| crystal | symmetry | method | remark | mixing enthalpy with respect to P-4m2 Ba$_2$PdAg$_3$Ga$_4$ and P-4m2 Sr$_2$PdAg$_3$Ga$_4$ [meV atom⁻¹] |
|---|---|---|---|---|
| Ga$_4$Ag$_3$PdSrBa | I2$_1$2$_1$2$_1$, no. 24 | optB88-vdW | doubtful: it includes the strain energy of another functional's geometry | 1.237 |